Calculated properties

Within r2SCAN+rVV10, the point defect Hᵢ⁰ in BaMnAs₂O₈ (space group C2/m, No. 12) (simulation box of 36 atoms) (remark: not the ground state) is found to have a net μ_spin per cell of 10 μB and a largest single-site spin moment (m_max) of 3.365 μB.